DFT results

Calculations on AlSb in F-43m (sheared along [-1-12] on (111), cell otherwise free to relax) with r2SCAN meta-GGA yield a distance between the Al-Sb neighbours that the load stretches most (at 0% shear strain) of 2.674 Å, a distance between the Al-Sb neighbours that the load stretches most (at 1.4% shear strain) of 2.674 Å, a distance between the Al-Sb neighbours that the load stretches most (at 3.5% shear strain) of 2.675 Å, a distance between the Al-Sb neighbours that the load stretches most (at 7% shear strain) of 2.679 Å, a distance between the Al-Sb neighbours that the load stretches most (at 10.5% shear strain) of 2.687 Å and a distance between the Al-Sb neighbours that the load stretches most (at 14% shear strain) of 2.698 Å.